When NaPbCoH6 [F-43m, no. 216] is calculated with RPA@PBEsol (remark: doubtful: it includes the strain energy of another functional's geometry), the formation energy is 0.1 eV/atom.

When Y3ScGeBiS2 [Pm, no. 6] is calculated with optB88-vdW, the formation energy is -1.6 eV/atom.

When Ni4Mo3WO16 [C2, no. 5] is calculated with vdW-DF-cx (remark: doubtful: it includes the strain energy of another functional's geometry), the formation energy is -1.7 eV/atom.

When TiNiAgAl [F-43m] is calculated with HSE, the formation energy is -0.2 eV/atom.

When Co3AuIn5Sn3 [Cm, no. 8] is calculated with r²SCAN, the formation energy is 0.0 eV/atom.

We ran AM05 on VC [Cmcm] (remark: doubtful: it includes the strain energy of another functional's geometry) and found that its formation energy is -0.1 eV/atom. In experiments on VC (NaCl type, Fm-3m), the formation enthalpy is -100.9 kJ/mol, or -0.5229 eV/atom.

We ran AM05 on Mn3Ni [Pm-3n, no. 223] (remark: doubtful: it includes the strain energy of another functional's geometry) and found that its formation energy is 0.0 eV/atom.

When L21 ZrRu2Sn is calculated with MS-B86bl, the formation energy is -0.7 eV/atom.

We ran rSCAN on CoN [P-6m2, no. 187] (remark: doubtful: it includes the strain energy of another functional's geometry) and found that its formation energy is 0.6 eV/atom.

We ran r²SCAN on URe2 [Fd-3m] (remark: doubtful) and found that its formation energy is 0.0 eV/atom.

We ran HSE on MnCr2SnSe6 [R3] (remark: doubtful: it includes the strain energy of another functional's geometry) and found that its formation energy is -0.7 eV/atom.

When Fe6CoNi5 [P2/m, no. 10] is calculated with GGA-PBEsol, the formation energy is 0.0 eV/atom.

When Ag3In4 [C2/m] is calculated with DFT-LDA (remark: doubtful: it includes the strain energy of another functional's geometry), the formation energy is 0.0 eV/atom.

We ran MACE-MPA-0 (machine-learned potential) on Pb5SnTe6 [C2/m, no. 12] and found that its formation energy is -0.4 eV/atom.

We ran DFT-LDA on MnCu2Ga [Fm-3m, no. 225] (Fm-3m starting geometry) and found that its formation energy is 0.1 eV/atom.

We ran RPA@r²SCAN on CuH2OCl [Pmma, no. 51] (remark: doubtful: it includes the strain energy of another functional's geometry) and found that its formation energy is -0.8 eV/atom.